Computed values

At the HSE06 hybrid DFT level, Ga2Al2AsSb3 (space group Pmm2) (Pmm2 order) shows a theoretical band gap of 0.87 eV. According to HSE06 hybrid DFT, Ga4NP2As (space group P3m1) (P3m1 order with 40% unlike pairs) has a theoretical band gap of 0.00 eV. According to DFT-LDA, Al2CaHg2Mg (space group P-3m1, #164) has a theoretical band gap of 0.00 eV. According to HSE06 hybrid DFT, Ge2Se5Sn4Te (space group P3m1, #156) (+3% shear strain between [1-100] and [11-20]) has a theoretical band gap of 0.29 eV. At the HSE06 hybrid DFT level, Ga4AlP2As3 (space group Imm2) (+2.4% biaxial strain in the (010) plane, other dimensions held) shows a theoretical band gap of 1.62 eV. At the r2SCAN meta-GGA level, NbS (niobium monosulfide) (space group Fm-3m, #225) shows a theoretical band gap of 0.00 eV. At the HSE06 hybrid DFT level, Cr2FeO8Sr (space group P-3m1, #164) (-2% uniaxial strain along [11-20]) shows a theoretical band gap of 0.00 eV. At the HSE06 hybrid DFT level, C10H14O4Pt (space group P-1, #2) (+1% biaxial strain in the (001) plane, other dimensions held) shows a theoretical band gap of 3.55 eV. According to DFT (PBEsol), CrPt7 (space group I4/mmm, #139) (+3% uniaxial strain along [001], other dimensions held) has a theoretical band gap of 0.00 eV. At the r2SCAN meta-GGA level, BaCuScSeTe2 (space group Cmc21, #36) shows a theoretical band gap of 0.56 eV. According to TASK, Cd4ZnSTeSe3 (space group C2) has a theoretical band gap of 1.94 eV. At the HSE06 hybrid DFT level, CdNaRbTe2 (space group Cm, #8) shows a theoretical band gap of 2.04 eV. At the r2SCAN meta-GGA level, Ti2ZrRuN4 (space group P-6m2) (at 3 GPa) shows a theoretical band gap of 0.00 eV. At the PBEsol+DMFT level, AgS4SnTi (space group Imma, #74) shows a theoretical band gap of 0.00 eV. According to WC, Ga3Ir2Pt (space group P4/mmm, #123) has a theoretical band gap of 0.00 eV. At the rev-vdW-DF2 level, BiSbS3 (space group C2/m) shows a theoretical band gap of 0.54 eV.